Computed values

Q: What does ωB97M-V//PBE0-D3(BJ) give for the gas-phase reaction CH2CHCCH → CHCCCH + H2 (remark: not checked against measurements)?
A: The ΔH_rxn at 298 K is 180.4 kJ mol⁻¹.

Task: estimate the r²SCAN result for S at the Σ5 (310)[001] symmetric tilt grain boundary in fcc Cu (one solute atom per 0.81 nm²) (remark: only its sign was checked against measurements).
Answer: Rice-Wang ΔW_sep per solute, no solute migration to a better surface site after cleavage (< 0 embrittling) -1.65 eV and segregation-induced change in ideal work of fracture per unit area, solute staying at its as-cleaved site -0.33 J/m^2

Task: estimate the RPBE on r2SCAN+rVV10 geometries result for one Y atom on a suspended graphene membrane with two adjacent carbon atoms missing (remark: not checked against measurements; leaving the opening costs more).
Answer: cross-layer diffusion barrier starting at the landing site 2.16 eV

Task: estimate the HSE06 on r2SCAN geometries result for an O atom (bonded to 1 In and 1 Ga; 3.28 Å from the defect) at an O vacancy (charge 0; the missing O was bonded to 1 In, 1 Ga and 2 Zn; nearest metals Ga at 1.7 Å, Zn at 1.7 Å, In at 2.6 Å, Zn at 2.8 Å and Ga at 3.7 Å) in melt-quenched amorphous InGaZnO4 (quench rate 3 K/ps) (remark: such values missed their lab check; a learned potential made the glass).
Answer: NQCC C_Q for ¹⁷O 5.31 MHz

Q: What does optB88-vdW//r2SCAN+rVV10 give for the reaction O-H* + Mo(cht)(CO)3 → O-Mo(CO)3(cht·H)* (Mo(cht)(CO)3 = tricarbonyl(cycloheptatriene)molybdenum) on amorphous SiO2 surface bearing 4.1 OH groups per nm² (1.45 nm² supercell) (remark: r2SCAN+rVV10 missed its lab check on barriers; a lower path may exist; one patch of a glass that a learned potential made; the slab has a lower form)?
A: The surface reaction barrier starting from the adsorbed state is 1.13 eV and the transition-state energy relative to the separated reactants is -0.26 eV.

Q: What does r2SCAN+rVV10 give for the reaction Ru(dmbd)(CO)3 → Ru(dmbd)(CO)2* + CO* (Ru(dmbd)(CO)3 = tricarbonyl(2,3-dimethylbutadiene)ruthenium) at a full inhibitor layer of ethanol (bound by EtOH → C2H5O* + ½ H2; 6.7 per nm²), less one molecule per cell, on TiN(100) (clean surface) (1.78 nm² supercell)?
A: The reacting Ru···C separation at the transition state is 2.83 angstrom, the reacting Ru···N separation at the transition state is 4.78 angstrom and the reacting C···Ti separation at the transition state is 2.46 angstrom.

Q: What does r2SCAN+rVV10 give for the reaction [C2H3O2]* + Mo(PhEt)2 → [C2H3O2]Mo(PhEt)* + PhEt (Mo(PhEt)2 = bis(ethylbenzene)molybdenum) at a full inhibitor layer of acetic acid (bound by AcOH → C2H3O2* + ½ H2; 7.4 per nm²), less one molecule per cell, on bare W(110) (1.48 nm² cell) (remark: not checked against measurements; from a constrained structure, not a true saddle; the top may be a constrained point on the way into the layer; the true top may be higher)?
A: The transition-state energy relative to the separated reactants is 2.65 eV and the surface reaction barrier starting from the adsorbed state is 3.28 eV.

Task: estimate the r2SCAN+rVV10 result for wurtzite GaN with Li on 8.33% of the cation sites and P on 8.33% of the cation sites (stress-free, one quasi-random Ga40Li4P4N48 cell).
Answer: crystal density 5.618 g/cm^3, effective polar phonon frequency for E ⊥ c 505 1/cm and effective polar-mode frequency along the c-axis 458 1/cm